Calculated properties

Mo(110)-(2×1) with 0.5 ML of O in threefold hollow sites, surface Mo atom (bonded to 2 O and 10 Mo, and to S of the adsorbate; 1.0 Å below the adsorbate-free surface's top heavy atom) beside intact adsorbed HexSH, coverage 0.89 per nm² / PBEsol ΔSCF on r2SCAN+rVV10 geometries (remark: its lab check passed, but had no case like this; at best metastable, as a reacted form is lower) / EB(Mo 3d5/2) (EF = 0, calibrated to one experimental line) 228.32 eV / Mo 3d5/2 binding energy shift relative to the substrate peak 0.43 eV